crystal, symmetry, case, method, result
La2PtZn, P21/m, -, revTPSS, volume 25 Å³/atom
ε-Al₈Fe₅, -, (100) facet, DFT-r2SCAN, surface energy 1.6 J/m2
trigonal GaMn₃V₂, No. 164, -, DFT-r2SCAN, formation energy -0.3 eV/atom
triclinic LiMoO₅P, No. 2, -, "r2SCAN+DMFT at 600 K, paramagnetic", largest instantaneous local moment along one axis by DMFT 2.89 μB; paramagnet's largest lasting local moment along one axis by DMFT 2.71 μB
orthorhombic PdSn₄, No. 68, -, DFT-PBEsol, phonon-limited resistivity at 300 K along the best direction 21.13 μΩ cm; ratio of the highest to the lowest resistivity by direction 1.19; phonon-limited resistivity at 77 K by Ziman's formula 4.79 μΩ cm; rise of the phonon-limited resistivity with temperature at 300 K 0.344 % per K; Drude lifetime of the electrons at 300 K 9.9 fs; plasma energy in PBEsol 4.64 eV
cubic Ag₃MoSe₄, No. 215, "double counting: fixed, kelvin: 600", "PBEsol+DMFT at 600 K with a fixed double counting, paramagnetic", "paramagnet's gap by DMFT 0.0 eV; mass enhancement by DMFT 1.78; electronic heat capacity coefficient γ by DMFT, per formula unit 59.4 mJ/(mol K²); paramagnet's largest lasting local moment along one axis by DMFT 1.00 μB; largest instantaneous local moment along one axis by DMFT 1.95 μB"
monoclinic AlLiNi₃O₅, No. 12, -, DFT-HSE06, largest atomic moment 1.70 μB; magnetisation 0.00 T; lead of parallel spins over the best other order -63 meV per magnetic atom
cubic Co₃Ga₂V₃, No. 224, -, "PBEsol+DMFT at 600 K with a fixed double counting, paramagnetic", "paramagnet's gap by DMFT 0.0 eV; mass enhancement by DMFT 1.72; electronic heat capacity coefficient γ by DMFT, per formula unit 46.9 mJ/(mol K²); largest instantaneous local moment along one axis by DMFT 1.93 μB; paramagnet's largest lasting local moment along one axis by DMFT 0.39 μB"
orthorhombic B₄Fe₂Mo, No. 71, -, DFT-r2SCAN, bulk modulus 261 GPa
cubic AlMg₃, No. 221, -, DFT-r2SCAN, shear modulus 29 GPa; Young's modulus 73 GPa
tetragonal As₄Nb₅, No. 87, -, DFT-r2SCAN, volume 19 Å³/atom
tetragonal LaNaO₂, No. 141, -, DFT-HSE06, calculated least direct gap 4.55 eV; density 4.91 g/cm³; energy above competing phases -65 meV/atom
tetragonal Cu₃O₄Si, No. 85, -, r2SCANh, largest atomic moment 0.71 μB; magnetisation 0.00 T; lead of parallel spins over the best other order -2 meV per magnetic atom
monoclinic RbS₈Sc₅, No. 12, -, DFT-HSE06, calculated least direct gap 2.70 eV
SbI3Br2Cl6, P-1, -, "diffusion Monte Carlo on cohesion (with LDA's fixed nodes, against r2SCAN+rVV10)", correction by diffusion Monte Carlo to the cohesive energy -0.09 eV per atom
half-Heusler RhScTe, -, -, r2SCAN+rVV10, density 7.48 g/cm³; energy above competing phases -80 meV/atom; cohesive energy 5.38 eV/atom